| Formula | Space group | Case | Functional | WF [eV] |
|---|---|---|---|---|
| Pt2SnBi | P-6m2 | (11-20) surface, 6.4 Å film | hybrid DFT (HSE06) | 4.46 |
| IrPt | R-3m | (10-11) surface, 4.7 Å film | optB88-vdW | 5.48 |
| MgV2Ir3(1 0 1) surface | P4/mmm | 8.2-Å-thick slab | DFT (r2SCAN) | 4.30 |
| MgAg3In3(10-11) surface | R-3 | 12.7-Å-thick slab | r²SCAN+SOC | 4.11 |
| TiBi2(1 0 0) surface | Fddd | 4.3-Å-thick slab | DFT-PBEsol | 4.34 |
| PtNi2CuAl4 | P4mm | (110) surface, 10.3 Å film | hybrid DFT (HSE06) | 4.83 |
| Ni5AsTe2 | - | sheet | MS-PBEl | 4.16 |
| ScHfZn2 | Fm-3m | (110) surface, 6.9 Å film | HISS | 4.27 |